Calculated properties

Cl substituting for S in a sheet of SrS2O6 (7.14% Cl) was studied in PBEsol, where its IP equals 5.9 eV.